First-principles data

HSE06 with spin–orbit coupling gives holes in In3GaP4 [P-43m] a Seebeck coefficient S at T = 300 K and doping concentration 1e+18 cm⁻³ of 515 μV/K, a Seebeck coefficient S at T = 300 K and doping concentration 1e+19 cm⁻³ of 321 μV/K, a Seebeck coefficient S at T = 300 K and doping concentration 1e+20 cm⁻³ of 153 μV/K and a Seebeck coefficient S at T = 300 K and doping concentration 1e+21 cm⁻³ of 47 μV/K.

r²SCAN with spin–orbit coupling predicts that holes in Cu2ZnSiTe2Se2 [Fmm2] (remark: The undoped crystal's own electrons and holes change the coefficient by 10 μV/K or more up to 10¹⁹ per cm³ at 600 K and up to 10¹⁹ at 900 K, and the second set's often at heavier doping and lower temperature too. Those values, of which some even have their sign reversed, hang on the gap, and on giving electrons and holes the same relaxation time. r2SCAN usually makes a gap too narrow. HSE06 gives these bands a gap of 0.85 eV) has a Seebeck coefficient S at T = 300 K and doping concentration 1e+18 cm⁻³ of 414 μV/K, a Seebeck coefficient S at T = 300 K and doping concentration 1e+19 cm⁻³ of 233 μV/K, a Seebeck coefficient S at T = 300 K and doping concentration 1e+20 cm⁻³ of 112 μV/K and a Seebeck coefficient S at T = 300 K and doping concentration 1e+21 cm⁻³ of 61 μV/K.